Relaxed structures from a DFT study of Co(CO)4 adsorbed on Si-terminated CoSi2(111) precovered with 8.1 H per nm²

They can include metastable forms and reference structures, such as a clean host or a free molecule. Learned potentials proposed many of the starting structures, and made any amorphous part.

A slab (C4Co37H9O4Si72), relaxed in rev-vdW-DF2 with the first 54 atoms held:
126
Lattice="11.3475 0 0 -5.6737 9.8272 0 0 0 30" pbc="T T F"
Si 0 2.184 6
Si 3.783 2.184 6
Si 7.565 2.184 6
Si -1.891 5.46 6
Si 1.891 5.46 6
Si 5.674 5.46 6
Si -3.782 8.735 6
Si 0 8.735 6
Si 3.783 8.735 6
Co 1.891 1.092 6.772
Co 5.674 1.092 6.772
Co 9.456 1.092 6.772
Co 0 4.368 6.772
Co 3.783 4.368 6.772
Co 7.565 4.368 6.772
Co -1.891 7.643 6.772
Co 1.891 7.643 6.772
Co 5.674 7.643 6.772
Si 0 0 7.544
Si 3.783 0 7.544
Si 7.565 0 7.544
Si -1.891 3.276 7.544
Si 1.891 3.276 7.544
Si 5.674 3.276 7.544
Si -3.783 6.552 7.544
Si 0 6.552 7.544
Si 3.783 6.552 7.544
Si 1.891 1.092 9.088
Si 5.674 1.092 9.088
Si 9.456 1.092 9.088
Si 0 4.368 9.088
Si 3.783 4.368 9.088
Si 7.565 4.368 9.088
Si -1.891 7.643 9.088
Si 1.891 7.643 9.088
Si 5.674 7.643 9.088
Co 0 0 9.861
Co 3.783 0 9.861
Co 7.565 0 9.861
Co -1.891 3.276 9.861
Co 1.891 3.276 9.861
Co 5.674 3.276 9.861
Co -3.783 6.552 9.861
Co 0 6.552 9.861
Co 3.783 6.552 9.861
Si 0 2.184 10.633
Si 3.783 2.184 10.633
Si 7.565 2.184 10.633
Si -1.891 5.46 10.633
Si 1.891 5.46 10.633
Si 5.674 5.46 10.633
Si -3.782 8.735 10.633
Si 0 8.735 10.633
Si 3.783 8.735 10.633
Si 7.557 -0.001 12.177
Si -1.896 3.288 12.168
Si 1.885 3.297 12.174
Si 5.652 3.288 12.161
Si -0.004 6.562 12.171
Si 3.776 6.561 12.172
Si 7.556 6.565 12.169
Si -1.893 9.814 12.165
Si 5.66 9.813 12.183
Co 0.005 2.184 12.934
Co 3.771 2.188 12.925
Co 7.538 2.196 12.924
Co 5.67 5.465 12.947
Co -1.894 5.482 12.954
Co 1.884 5.484 12.987
Co -3.791 8.727 12.974
Co 0.011 8.724 13.003
Co 3.762 8.729 13.014
Si 1.884 1.087 13.695
Si 5.656 1.095 13.692
Si 9.444 1.105 13.671
Si -0.007 4.368 13.708
Si 3.775 4.375 13.697
Si 7.559 4.388 13.7
Si 5.655 7.644 13.738
Si -1.901 7.658 13.75
Si 1.893 7.651 13.776
Si 0.008 2.142 15.204
Si 3.759 2.207 15.171
Si 7.523 2.23 15.157
Si -1.902 5.5 15.206
Si 5.677 5.46 15.216
Si -3.851 8.731 15.248
Si 1.879 5.511 15.276
Si 0.006 8.732 15.278
Si 3.778 8.762 15.342
Co 9.414 1.175 15.982
Co 1.891 1.095 16.072
Co 5.619 1.133 16.07
Co -0.024 4.375 16.083
Co 3.76 4.368 16.068
Co 7.555 4.39 16.108
Co 5.625 7.608 16.108
Co -1.914 7.652 16.194
Co 1.859 7.702 16.362
Si 1.862 3.276 16.521
Si 3.756 0.028 16.598
Si 7.54 0.182 16.622
Si 5.666 3.299 16.578
Si 9.438 3.29 16.564
Si 7.528 6.559 16.64
Si -0.035 6.521 16.698
Si 11.284 0.024 16.789
Si 3.75 6.515 16.769
H 2.506 0.747 17.517
H 5.011 0.801 17.507
H 9.423 1.795 17.452
H -0.653 3.964 17.507
H 4.417 4.021 17.5
H 8.209 3.986 17.521
H 6.257 7.284 17.555
H -1.931 8.453 17.582
C 1.992 8.431 18.024
H 11.239 0.04 18.293
O 1.939 9.637 18.432
Co 2.305 6.803 18.833
C 2.285 5.035 19.174
O 2.256 3.953 19.569
C 3.837 7.278 19.609
C 0.957 7.155 19.952
O 4.779 7.584 20.195
O 0.128 7.416 20.705

A slab (C4Co37H9O4Si72), relaxed in rev-vdW-DF2 with the first 54 atoms held:
126
Lattice="11.3475 0 0 -5.6737 9.8272 0 0 0 30" pbc="T T F"
Si 0 2.184 6
Si 3.783 2.184 6
Si 7.565 2.184 6
Si -1.891 5.46 6
Si 1.891 5.46 6
Si 5.674 5.46 6
Si -3.782 8.735 6
Si 0 8.735 6
Si 3.783 8.735 6
Co 1.891 1.092 6.772
Co 5.674 1.092 6.772
Co 9.456 1.092 6.772
Co 0 4.368 6.772
Co 3.783 4.368 6.772
Co 7.565 4.368 6.772
Co -1.891 7.643 6.772
Co 1.891 7.643 6.772
Co 5.674 7.643 6.772
Si 0 0 7.544
Si 3.783 0 7.544
Si 7.565 0 7.544
Si -1.891 3.276 7.544
Si 1.891 3.276 7.544
Si 5.674 3.276 7.544
Si -3.783 6.552 7.544
Si 0 6.552 7.544
Si 3.783 6.552 7.544
Si 1.891 1.092 9.088
Si 5.674 1.092 9.088
Si 9.456 1.092 9.088
Si 0 4.368 9.088
Si 3.783 4.368 9.088
Si 7.565 4.368 9.088
Si -1.891 7.643 9.088
Si 1.891 7.643 9.088
Si 5.674 7.643 9.088
Co 0 0 9.861
Co 3.783 0 9.861
Co 7.565 0 9.861
Co -1.891 3.276 9.861
Co 1.891 3.276 9.861
Co 5.674 3.276 9.861
Co -3.783 6.552 9.861
Co 0 6.552 9.861
Co 3.783 6.552 9.861
Si 0 2.184 10.633
Si 3.783 2.184 10.633
Si 7.565 2.184 10.633
Si -1.891 5.46 10.633
Si 1.891 5.46 10.633
Si 5.674 5.46 10.633
Si -3.782 8.735 10.633
Si 0 8.735 10.633
Si 3.783 8.735 10.633
Si -0.009 0.022 12.183
Si 3.767 0 12.161
Si 7.554 0.003 12.168
Si -1.895 3.287 12.172
Si 1.88 3.279 12.174
Si 5.668 3.288 12.168
Si 3.753 6.549 12.178
Si -3.779 6.555 12.159
Si -0.011 6.553 12.169
Co 3.781 2.176 12.933
Co 7.562 2.197 12.949
Co 5.664 5.476 12.93
Co -3.786 8.743 12.946
Co -0.025 8.735 12.943
Co -0.013 2.215 13.014
Co -1.885 5.46 12.984
Co 1.859 5.454 13.014
Co 3.773 8.736 12.951
Si 1.881 1.105 13.703
Si 5.674 1.093 13.699
Si 9.445 1.091 13.726
Si 3.775 4.37 13.674
Si 7.548 4.384 13.703
Si -1.908 7.642 13.724
Si 1.875 7.652 13.709
Si 5.662 7.653 13.695
Si -0.016 4.381 13.78
Si 3.814 2.158 15.185
Si 7.556 2.216 15.202
Si 5.614 5.493 15.188
Si -0.043 8.734 15.193
Si 3.777 8.697 15.23
Si -3.795 8.769 15.2
Si -0.055 2.23 15.319
Si -1.889 5.438 15.258
Si 1.888 5.477 15.329
Co 3.784 4.355 15.993
Co 1.87 1.114 16.074
Co 5.663 1.091 16.105
Co 9.405 1.087 16.104
Co 7.511 4.393 16.071
Co 1.835 7.678 16.064
Co 5.673 7.669 16.073
Co -1.923 7.662 16.161
Co -0.044 4.383 16.398
Si 3.762 0.026 16.612
Si 11.319 0.02 16.57
Si 1.98 3.265 16.642
Si 5.641 3.277 16.566
Si -0.023 6.615 16.637
Si 7.522 6.575 16.578
Si 1.861 9.825 16.592
Si 9.354 3.255 16.771
Si 3.74 6.554 16.782
H 6.302 0.713 17.53
H 8.785 0.702 17.534
H 2.502 0.818 17.519
H 4.372 4.02 17.461
H 7.423 5.158 17.47
H 6.261 7.269 17.508
H 1.865 8.373 17.509
H -2.612 7.269 17.554
C 0.558 3.961 18.064
H 3.728 6.506 18.286
O 1.704 3.535 18.443
Co -1.098 4.023 18.913
C 8.53 4.137 19.403
C -0.795 2.419 19.619
O 7.475 4.141 19.865
C -0.528 5.397 19.911
O -0.576 1.396 20.099
O -0.148 6.247 20.587

A slab (C4Co37H9O4Si72), relaxed in rev-vdW-DF2 with the first 54 atoms held:
126
Lattice="11.3475 0 0 -5.6737 9.8272 0 0 0 30" pbc="T T F"
Si 0 2.184 6
Si 3.783 2.184 6
Si 7.565 2.184 6
Si -1.891 5.46 6
Si 1.891 5.46 6
Si 5.674 5.46 6
Si -3.782 8.735 6
Si 0 8.735 6
Si 3.783 8.735 6
Co 1.891 1.092 6.772
Co 5.674 1.092 6.772
Co 9.456 1.092 6.772
Co 0 4.368 6.772
Co 3.783 4.368 6.772
Co 7.565 4.368 6.772
Co -1.891 7.643 6.772
Co 1.891 7.643 6.772
Co 5.674 7.643 6.772
Si 0 0 7.544
Si 3.783 0 7.544
Si 7.565 0 7.544
Si -1.891 3.276 7.544
Si 1.891 3.276 7.544
Si 5.674 3.276 7.544
Si -3.783 6.552 7.544
Si 0 6.552 7.544
Si 3.783 6.552 7.544
Si 1.891 1.092 9.088
Si 5.674 1.092 9.088
Si 9.456 1.092 9.088
Si 0 4.368 9.088
Si 3.783 4.368 9.088
Si 7.565 4.368 9.088
Si -1.891 7.643 9.088
Si 1.891 7.643 9.088
Si 5.674 7.643 9.088
Co 0 0 9.861
Co 3.783 0 9.861
Co 7.565 0 9.861
Co -1.891 3.276 9.861
Co 1.891 3.276 9.861
Co 5.674 3.276 9.861
Co -3.783 6.552 9.861
Co 0 6.552 9.861
Co 3.783 6.552 9.861
Si 0 2.184 10.633
Si 3.783 2.184 10.633
Si 7.565 2.184 10.633
Si -1.891 5.46 10.633
Si 1.891 5.46 10.633
Si 5.674 5.46 10.633
Si -3.782 8.735 10.633
Si 0 8.735 10.633
Si 3.783 8.735 10.633
Si 3.748 0.005 12.174
Si 7.574 0.002 12.173
Si 11.34 0.005 12.169
Si 1.887 3.274 12.178
Si 5.658 3.299 12.166
Si 9.449 3.271 12.178
Si -0.005 6.558 12.168
Si 3.779 6.556 12.168
Si 7.547 6.555 12.165
Co 7.557 2.184 12.944
Co -1.912 5.457 12.929
Co 1.896 5.457 12.95
Co -0.009 8.758 12.922
Co -0.003 2.186 12.973
Co 3.767 2.189 12.96
Co 5.666 5.493 12.996
Co -3.815 8.721 12.994
Co 3.787 8.734 12.983
Si 1.879 1.089 13.726
Si 5.655 1.109 13.706
Si 9.454 1.096 13.724
Si -0.002 4.376 13.693
Si 3.778 4.374 13.727
Si 7.546 4.372 13.703
Si -1.899 7.646 13.68
Si 1.879 7.642 13.693
Si 5.654 7.654 13.76
Si 3.724 2.204 15.231
Si 7.553 2.184 15.196
Si -1.911 5.436 15.171
Si 1.915 5.42 15.23
Si -0.02 8.764 15.16
Si 0.028 2.231 15.274
Si 5.645 5.529 15.277
Si -3.808 8.703 15.282
Si 3.772 8.701 15.266
Co -0.03 4.411 16.049
Co -1.877 7.653 16.035
Co 1.847 7.652 16.045
Co 1.867 1.07 16.095
Co 5.649 1.098 16.131
Co 9.442 1.11 16.119
Co 3.794 4.385 16.096
Co 7.546 4.364 16.088
Co 5.662 7.654 16.396
Si -0.023 6.562 16.54
Si 7.534 0 16.561
Si -0.028 0.067 16.645
Si -1.888 3.295 16.59
Si 5.655 3.284 16.589
Si -1.905 9.82 16.585
Si -3.665 6.514 16.663
Si 1.848 3.287 16.823
Si 3.694 6.558 16.778
H 2.52 0.707 17.53
H 8.762 0.717 17.525
H 5.658 1.848 17.537
H 4.396 3.976 17.524
H 6.902 4.015 17.516
H -0.025 5.127 17.485
H -1.273 7.302 17.473
H 1.196 7.288 17.465
C 6.245 7.22 18.059
H 1.84 3.292 18.33
O 7.357 6.741 18.467
Co 4.617 7.551 18.876
C 2.996 8.224 19.267
C 4.523 5.95 19.646
O 2.01 8.64 19.693
C 5.465 8.696 19.958
O 4.506 4.941 20.199
O -5.327 9.394 20.683

A slab (C4Co37H9O4Si72), relaxed in rev-vdW-DF2 with the first 54 atoms held:
126
Lattice="11.3475 0 0 -5.6737 9.8272 0 0 0 30" pbc="T T F"
Si 0 2.184 6
Si 3.783 2.184 6
Si 7.565 2.184 6
Si -1.891 5.46 6
Si 1.891 5.46 6
Si 5.674 5.46 6
Si -3.782 8.735 6
Si 0 8.735 6
Si 3.783 8.735 6
Co 1.891 1.092 6.772
Co 5.674 1.092 6.772
Co 9.456 1.092 6.772
Co 0 4.368 6.772
Co 3.783 4.368 6.772
Co 7.565 4.368 6.772
Co -1.891 7.643 6.772
Co 1.891 7.643 6.772
Co 5.674 7.643 6.772
Si 0 0 7.544
Si 3.783 0 7.544
Si 7.565 0 7.544
Si -1.891 3.276 7.544
Si 1.891 3.276 7.544
Si 5.674 3.276 7.544
Si -3.783 6.552 7.544
Si 0 6.552 7.544
Si 3.783 6.552 7.544
Si 1.891 1.092 9.088
Si 5.674 1.092 9.088
Si 9.456 1.092 9.088
Si 0 4.368 9.088
Si 3.783 4.368 9.088
Si 7.565 4.368 9.088
Si -1.891 7.643 9.088
Si 1.891 7.643 9.088
Si 5.674 7.643 9.088
Co 0 0 9.861
Co 3.783 0 9.861
Co 7.565 0 9.861
Co -1.891 3.276 9.861
Co 1.891 3.276 9.861
Co 5.674 3.276 9.861
Co -3.783 6.552 9.861
Co 0 6.552 9.861
Co 3.783 6.552 9.861
Si 0 2.184 10.633
Si 3.783 2.184 10.633
Si 7.565 2.184 10.633
Si -1.891 5.46 10.633
Si 1.891 5.46 10.633
Si 5.674 5.46 10.633
Si -3.782 8.735 10.633
Si 0 8.735 10.633
Si 3.783 8.735 10.633
Si 3.779 0.009 12.17
Si 7.559 0.005 12.166
Si 11.336 0.012 12.169
Si 1.896 3.275 12.165
Si 5.665 3.282 12.165
Si 9.433 3.268 12.177
Si -0.005 6.573 12.18
Si 3.764 6.556 12.161
Si 7.555 6.558 12.168
Co -0.013 2.192 12.942
Co -1.895 5.455 12.938
Co 1.888 5.469 12.95
Co 5.647 5.466 12.938
Co 3.777 8.729 12.945
Co -3.787 8.753 12.948
Co 3.798 2.179 12.999
Co 7.539 2.18 13.009
Co -0.006 8.764 13.009
Si 1.874 1.11 13.712
Si 5.67 1.103 13.749
Si 9.448 1.093 13.698
Si -0.01 4.371 13.695
Si 3.766 4.367 13.72
Si 7.552 4.383 13.69
Si -1.905 7.637 13.702
Si 1.88 7.653 13.717
Si 5.671 7.654 13.7
Si -0.071 2.21 15.208
Si -1.888 5.415 15.216
Si 1.872 5.491 15.203
Si 5.626 5.479 15.179
Si 3.795 8.717 15.204
Si -3.793 8.777 15.206
Si 3.79 2.15 15.275
Si 7.561 2.224 15.312
Si -0.07 8.782 15.305
Co 7.51 4.422 16.035
Co 1.834 1.119 16.082
Co 9.426 1.072 16.053
Co 0.003 4.388 16.07
Co 3.747 4.393 16.147
Co -1.946 7.628 16.053
Co 1.852 7.668 16.128
Co 5.651 7.652 16.109
Co 5.669 1.143 16.492
Si 11.315 0.004 16.591
Si 1.851 3.286 16.599
Si 5.652 3.372 16.595
Si -0.048 6.568 16.583
Si 3.765 6.576 16.621
Si 7.532 6.559 16.577
Si 1.906 9.821 16.577
Si 9.399 3.29 16.797
Si -1.962 9.806 16.756
H 10.05 0.753 17.505
H 1.798 1.845 17.515
H 0.603 3.996 17.512
H 3.07 4.004 17.547
H 7.536 5.091 17.487
H -2.546 7.232 17.493
H 6.313 7.275 17.523
H 2.504 7.296 17.55
C 6.263 1.442 18.261
H 9.435 3.308 18.295
Co 4.607 0.497 18.839
O 7.142 1.93 18.895
C -2.589 9.502 19.163
O -3.559 8.974 19.513
C -0.015 9.102 19.616
C 4.166 1.993 19.709
O 0.614 8.306 20.163
O 3.849 2.922 20.314

A slab (C4Co37H9O4Si72), relaxed in rev-vdW-DF2 with the first 54 atoms held:
126
Lattice="11.3475 0 0 -5.6737 9.8272 0 0 0 30" pbc="T T F"
Si 0 2.184 6
Si 3.783 2.184 6
Si 7.565 2.184 6
Si -1.891 5.46 6
Si 1.891 5.46 6
Si 5.674 5.46 6
Si -3.782 8.735 6
Si 0 8.735 6
Si 3.783 8.735 6
Co 1.891 1.092 6.772
Co 5.674 1.092 6.772
Co 9.456 1.092 6.772
Co 0 4.368 6.772
Co 3.783 4.368 6.772
Co 7.565 4.368 6.772
Co -1.891 7.643 6.772
Co 1.891 7.643 6.772
Co 5.674 7.643 6.772
Si 0 0 7.544
Si 3.783 0 7.544
Si 7.565 0 7.544
Si -1.891 3.276 7.544
Si 1.891 3.276 7.544
Si 5.674 3.276 7.544
Si -3.783 6.552 7.544
Si 0 6.552 7.544
Si 3.783 6.552 7.544
Si 1.891 1.092 9.088
Si 5.674 1.092 9.088
Si 9.456 1.092 9.088
Si 0 4.368 9.088
Si 3.783 4.368 9.088
Si 7.565 4.368 9.088
Si -1.891 7.643 9.088
Si 1.891 7.643 9.088
Si 5.674 7.643 9.088
Co 0 0 9.861
Co 3.783 0 9.861
Co 7.565 0 9.861
Co -1.891 3.276 9.861
Co 1.891 3.276 9.861
Co 5.674 3.276 9.861
Co -3.783 6.552 9.861
Co 0 6.552 9.861
Co 3.783 6.552 9.861
Si 0 2.184 10.633
Si 3.783 2.184 10.633
Si 7.565 2.184 10.633
Si -1.891 5.46 10.633
Si 1.891 5.46 10.633
Si 5.674 5.46 10.633
Si -3.782 8.735 10.633
Si 0 8.735 10.633
Si 3.783 8.735 10.633
Si 0.001 0.002 12.181
Si 3.775 0.002 12.177
Si 7.567 0.002 12.185
Si -1.89 3.275 12.183
Si 1.895 3.277 12.178
Si 5.663 3.281 12.165
Si 3.783 6.548 12.177
Si -0.003 6.553 12.183
Si 7.558 6.552 12.169
Co 7.558 2.187 12.94
Co -1.905 5.458 12.942
Co 5.675 5.467 12.949
Co 0 8.744 12.95
Co 0.011 2.19 12.961
Co 3.777 2.182 12.954
Co 1.895 5.457 12.951
Co -3.783 8.725 12.954
Co 3.783 8.729 12.956
Si 1.885 1.088 13.717
Si 5.662 1.1 13.723
Si 9.461 1.099 13.702
Si -0.001 4.376 13.708
Si 3.778 4.366 13.711
Si 7.556 4.369 13.716
Si -1.889 7.642 13.718
Si 1.885 7.635 13.718
Si 5.67 7.647 13.724
Si 3.722 2.196 15.226
Si 7.55 2.193 15.204
Si -1.908 5.449 15.209
Si 1.892 5.43 15.243
Si 5.659 5.488 15.207
Si -3.785 8.725 15.227
Si 3.756 8.738 15.242
Si 0 8.754 15.217
Si 0.029 2.232 15.275
Co 9.428 1.118 16.025
Co 1.866 1.063 16.08
Co 5.641 1.108 16.115
Co -0.032 4.431 16.059
Co 3.794 4.379 16.072
Co 7.536 4.389 16.12
Co -1.893 7.64 16.104
Co 1.847 7.641 16.096
Co 5.648 7.657 16.144
Si 7.581 0.022 16.64
Si 11.27 0.044 16.646
Si 5.653 3.287 16.612
Si 9.453 3.265 16.622
Si -3.785 6.57 16.612
Si 3.741 6.572 16.614
Si -1.917 9.818 16.607
Si 1.838 3.282 16.816
Si -0.024 6.555 16.788
H 2.498 0.712 17.53
H 5.628 1.85 17.541
H 4.387 4.005 17.519
H 6.884 4.02 17.541
H 0.036 4.984 17.53
H 1.265 7.4 17.549
H -1.385 7.283 17.554
H 6.333 7.311 17.562
H 1.85 3.263 18.318
O -2.143 4.686 19.513
O 2.845 5.847 19.508
O -0.6 9.423 19.527
C -1.272 5.438 19.657
C 1.725 6.113 19.654
C -0.335 8.303 19.669
Co 0.042 6.594 19.954
C 0.045 6.574 21.73
O 0.047 6.562 22.881

A slab (Co36H9Si72), relaxed in rev-vdW-DF2 with the first 54 atoms held:
117
Lattice="11.3475 0 0 -5.6737 9.8272 0 0 0 30" pbc="T T F"
Si 0 2.184 6
Si 3.783 2.184 6
Si 7.565 2.184 6
Si -1.891 5.46 6
Si 1.891 5.46 6
Si 5.674 5.46 6
Si -3.782 8.735 6
Si 0 8.735 6
Si 3.783 8.735 6
Co 1.891 1.092 6.772
Co 5.674 1.092 6.772
Co 9.456 1.092 6.772
Co 0 4.368 6.772
Co 3.783 4.368 6.772
Co 7.565 4.368 6.772
Co -1.891 7.643 6.772
Co 1.891 7.643 6.772
Co 5.674 7.643 6.772
Si 0 0 7.544
Si 3.783 0 7.544
Si 7.565 0 7.544
Si -1.891 3.276 7.544
Si 1.891 3.276 7.544
Si 5.674 3.276 7.544
Si -3.783 6.552 7.544
Si 0 6.552 7.544
Si 3.783 6.552 7.544
Si 1.891 1.092 9.088
Si 5.674 1.092 9.088
Si 9.456 1.092 9.088
Si 0 4.368 9.088
Si 3.783 4.368 9.088
Si 7.565 4.368 9.088
Si -1.891 7.643 9.088
Si 1.891 7.643 9.088
Si 5.674 7.643 9.088
Co 0 0 9.861
Co 3.783 0 9.861
Co 7.565 0 9.861
Co -1.891 3.276 9.861
Co 1.891 3.276 9.861
Co 5.674 3.276 9.861
Co -3.783 6.552 9.861
Co 0 6.552 9.861
Co 3.783 6.552 9.861
Si 0 2.184 10.633
Si 3.783 2.184 10.633
Si 7.565 2.184 10.633
Si -1.891 5.46 10.633
Si 1.891 5.46 10.633
Si 5.674 5.46 10.633
Si -3.782 8.735 10.633
Si 0 8.735 10.633
Si 3.783 8.735 10.633
Si 0.001 0.004 12.176
Si 3.766 0.008 12.159
Si 7.558 0.002 12.18
Si 1.887 3.271 12.174
Si 5.662 3.28 12.165
Si 9.447 3.28 12.173
Si -0.003 6.557 12.182
Si 3.778 6.555 12.179
Si 7.555 6.558 12.174
Co 7.544 2.186 12.947
Co -0.015 8.743 12.948
Co 0 2.183 12.957
Co 3.781 2.191 12.957
Co -1.895 5.473 12.956
Co 1.886 5.454 12.957
Co 5.669 5.454 12.955
Co -3.79 8.738 12.962
Co 3.787 8.744 12.959
Si 1.885 1.093 13.714
Si 5.658 1.094 13.718
Si 9.449 1.1 13.704
Si -0.008 4.362 13.718
Si 3.775 4.374 13.721
Si 7.56 4.372 13.715
Si 5.663 7.645 13.714
Si -1.907 7.657 13.726
Si 1.89 7.652 13.698
Si 0.009 2.143 15.238
Si 3.77 2.216 15.214
Si 7.527 2.167 15.202
Si -1.888 5.5 15.213
Si 1.861 5.465 15.24
Si 5.666 5.457 15.226
Si -0.018 8.745 15.212
Si -3.846 8.75 15.233
Si 3.803 8.782 15.269
Co 1.86 7.668 16.022
Co 1.901 1.107 16.091
Co 9.415 1.144 16.056
Co -0.036 4.369 16.109
Co 3.755 4.389 16.141
Co 7.551 4.377 16.106
Co 5.642 7.623 16.08
Co -1.926 7.658 16.145
Co 5.647 1.117 16.15
Si 3.76 0.013 16.61
Si 1.859 3.298 16.605
Si 5.665 3.301 16.612
Si 9.428 3.284 16.586
Si 0.018 6.577 16.643
Si 3.704 6.599 16.634
Si 7.53 6.553 16.606
Si 1.882 9.808 16.62
Si 11.29 0.007 16.811
H 2.502 0.721 17.53
H 9.412 1.834 17.506
H -0.689 4.001 17.532
H 8.192 3.996 17.526
H 6.266 7.266 17.529
H 4.979 0.74 17.558
H 4.437 4.048 17.559
H -1.94 8.414 17.558
H 11.293 0.003 18.318
